DFT results

With GW (G₀W₀@HSE06), we obtain for PbSe3 (P21/m) a computed smallest valence-to-conduction band separation at the same k-point of 0.70 eV, a quasiparticle residue at the top of the valence band of 0.76 and a Z factor at the conduction band edge of 0.75. Calculations on Lu2Na2B2TeO10 (P21/c) with r2SCAN yield a bulk modulus of elasticity of 114 GPa. Calculations on AgPuF5 (C2/c) with r²SCAN+U yield a magnetic moment on the plutonium atom of 3.49 μ_B. Calculations on Ga2ZnCl6 (C2/c) with r²SCAN+rVV10 yield a mean atoms-in-molecules (AIM) basin volume for Zn of 12.3 Å3, a mean atoms-in-molecules (AIM) basin volume for Ga of 15.3 Å3 and a mean atoms-in-molecules (AIM) basin volume for Cl of 31.4 Å3. With r2SCAN, we obtain for RuTa2P6O21 (P21/c) a Bader partial charge averaged over Ru sites of 1.40 e, a Bader partial charge averaged over Ta sites of 3.16 e, a Bader partial charge averaged over P sites of 3.91 e and a Bader partial charge averaged over O sites of -1.48 e. With HSE06, we obtain for ThCe2K3S6 (C2/m) a computed E_gap of 0.00 eV. With r²SCAN+U, we obtain for Fe5Ba7Ge2O20 (R-3m) an occupation n_4p per Ge atom of 1.0, a DOS-weighted average of E − E_F over occupied Ge 4p states of -4.37 eV, an occupation n_2p per O atom of 5.2 and a DOS-weighted average of E − E_F over occupied O 2p states of -2.74 eV. Calculations on RhTe2 (C2/m) with r2SCAN yield an imaginary part of the interband dielectric function at 0.5 eV of 23, an imaginary part of the interband dielectric function at 0.75 eV of 18, an imaginary part of the interband dielectric function at 1 eV of 22, an imaginary part of the interband dielectric function at 1.25 eV of 21, an imaginary part of the interband dielectric function at 1.5 eV of 21 and an imaginary part of the interband dielectric function at 2 eV of 25. With r²SCAN+rVV10, we obtain for HfHSeBr (R3m) an energy separation between the two highest valence bands of 0.77 eV. With r2SCAN, we obtain for Ga4AuIr3Ca2 (P-4m2) a Bader partial charge averaged over Ca sites of 1.45 e, a Bader partial charge averaged over Ir sites of -1.32 e, a Bader partial charge averaged over Au sites of -0.75 e and a Bader partial charge averaged over Ga sites of 0.46 e. Calculations on Fe5IrPt4 (Pmmm) with r2SCAN yield an average volume per atom of 13.8 Å^3/atom. With r²SCAN+U, we obtain for MnCuTl2Cl6 (I4/m) a formation energy relative to the convex hull of 11 meV per atom, a crystal density of 5.04 g cm⁻³ and a formation energy per atom including spin-orbit coupling of -1.157 eV per atom.